r²SCAN gives Si: silicon with 3 Si added, structure 8015c2 an E − E_start of -1.94 eV.